Compound, Symmetry, Method, Shortest O–In interatomic distance [Å], O–In stretching force constant for the nearest In atom [eV/Å²], d(O–In) for the 2nd closest In atom [Å], O–In stretching force constant for the 2nd nearest In atom [eV/Å²], Interatomic distance r(O–In) to the 3rd closest In atom [Å], k_stretch(O–In) for the 3rd nearest In [eV/Å²]
bixbyite In₂O₃, Ia3̄, r2SCAN meta-GGA, 2.14, 6.1, 2.19, 4.3, 2.21, 3.6